gas-phase reaction SiH3Cl → SiHCl + H2 by RPBE//PBE0-D3(BJ) (remark: the same calculation in ωB97M-V missed its lab check on main-group barriers) -> Eyring activation enthalpy at 298 K (single step) 230.0 kJ mol⁻¹
padmaite (BiPdSe), r2SCAN structure by DFT-HSE06 -> ballistic conductance per unit area across the (001) plane 0.261 ×10¹⁵ S/m², ballistic conductance per unit area across the (110) plane 0.248 ×10¹⁵ S/m², ballistic conductance per unit area across the (111) plane 0.250 ×10¹⁵ S/m²
Y–O bond cleavage by F⁻ in the yttrium silicate cluster model Y(OH)2(H2O)-OSi(OH)3 in aqueous solution, 3 further explicit waters, etchant at 1 mol/L, a path on which the metal first binds the new group by ωB97M-V/C-PCM//B3LYP-D4 (remark: this method missed its lab check; the change with temperature is unreliable; rough, as its top isn't a saddle; the metal has fewer neighbors than in many solids, so may react far more easily than its film; the metal may hold too few waters; ωB97M-V's barriers on metals are below measured ones; forms with a further bridge, which can be much lower, were left out) -> log10(k_Eyring/s⁻¹) per bond at 80 °C with 1 mol/L etchant 3.5
initially clean rutile SnO2(110) with 4.7 adsorbed HCl molecules per nm², removal of one surface atom as SnCl4(g), 1.29 nm² cell by HSE06//r2SCAN+rVV10 (remark: not checked against measurements; an upper bound; sensitive to the slab's thickness) -> E_removal (easiest site found, any ligands from the surface) 4.81 eV
clean Mo(110), C atom (in CH3; bonded to 3 H, and to 3 Mo of the surface) of the adsorbed product of the step InMe3 → InMe2* + Me*, coverage 0.89 per nm² by RPBE ΔSCF on r2SCAN+rVV10 geometries (remark: not checked against measurements; the product may have lower forms) -> C 1s core-level shift (CLS) referenced to C with 3 H and one In as bonded neighbors in the free TMIn molecule, corrected by adding the work function of the adsorbate-free surface -0.64 eV
IrF3(a) → IrF2(a) + F(a) on the Ir(111) facet by r2SCAN+rVV10//rev-vdW-DF2 (remark: this method puts whole depositions too far uphill) -> ΔE_rxn (species adsorbed separately) 0.44 eV
Fe (Im-3m), Cr on Fe's site at the 1/2⟨111⟩ screw dislocation, Burgers vector 1/2⟨111⟩, line along ⟨111⟩, one defect per 7.4 Å of line by r2SCAN on RPBE geometries (remark: this method missed its lab check; relaxed with another moment than this method's; only the best place tried, as it's hardly bound or is repelled; functionals differ widely in iron) -> E_b to the dislocation, positive if attractive -0.05 eV
gaseous TaF4(NHtBu), name: (tert-butylamido)tetrafluorotantalum by ωB97M-V without VV10//ωB97X-D3(BJ) -> magnitude of the dipole moment 3.63 D
single W-for-Zr substitution 1.1 Å under the terminating Si plane of ZrSi2(021), axes c < a < b by rev-vdW-DF2 (remark: this method missed its lab check on pure metals) -> substitution energy of W for Zr relative to bulk W and bulk Zr 1.76 eV, seg. energy (ref. like site at depth 4.6 Å, negative favors this site) -0.62 eV
glassy In2O3, O atom (neighbours In at 2.10 Å (which has 4 O), In at 2.12 Å (5 O), In at 2.21 Å (5 O); 2.67 Å from the defect) at an O vacancy holding one H (charge +1; as H on metal; the missing O was bonded to 3 In; nearest metals In at 2.2 Å, In at 2.2 Å, In at 2.3 Å, In at 3.8 Å and In at 3.8 Å) by LAK on r2SCAN geometries (remark: such values missed their lab check; a learned potential made the glass) -> ¹⁷O quadrupole coupling C_Q (eQV_zz/h) 4.81 MHz, asymmetry parameter η of the electric field gradient tensor 0.31
free pair of neutral tellurium and tungsten atoms, lowest electronic state found, classical scattering by the repulsive part of the potential, by centre-of-mass energy by scalar-relativistic PBE0 (remark: not checked against measurements) -> transport cross section at 100 eV 5.76 Å², transport cross section at 300 eV 3.70 Å², transport cross section at 1000 eV 2.11 Å², transport cross section at 3000 eV 1.19 Å²
MgF2 (110), top Mg atom (originally bonded to 5 F) carrying 1 acac (the surface has 1 F fewer), 1.58 nm² cell by r2SCAN+rVV10 -> Bader charge on Mg 1.80 e, total ligand charge from Bader analysis -0.86 e, outward displacement Δz of the magnesium atom 0.15 angstrom, shortest surface bond of the Mg atom 2.01 angstrom, remaining surface coordination of the Mg atom, ligands excluded 5
alpha-quartz SiO2 (P3221), interstitial Si, charge +3, spin 1/2, about C1 symmetry, nucleus: Si with 3 O at 1.58 to 1.78 Å and 1 Si at 2.61 Å, part of the defect and with the most spin by r2SCAN on HSE06 geometries (remark: this charge is never the stable one) -> spin density integrated over the atom's Voronoi cell 0.628 electrons
dissociation of BFBr into BBr and F in the gas phase by CCSD(T)//ωB97X-D3(BJ) (remark: not checked against measurements) -> bond cleavage energy at 0 K 5.35 eV
dissociation of surface-bound cyclo[CH2CH2CH2CH2CH] into cyclo[CH2CH2CH2CHCH]* and H* on CoSi2(111) terminated by Si by optB88-vdW//rev-vdW-DF2 (remark: not checked against measurements) -> ΔE_rxn (species adsorbed separately) 0.52 eV
amorphous Al2O3 with 7.2 OH per nm², methanesulfonic acid adsorbed, 1.11 nm² cell, gas at 10 Pa by transition-state theory on ωB97M-V//r2SCAN+rVV10 (remark: not checked against measurements; one patch of a glass that a learned potential made; the slab has a lower form) -> log10 of the equilibrium fractional coverage by the intact molecule at 250 °C, ignoring reactions -1.0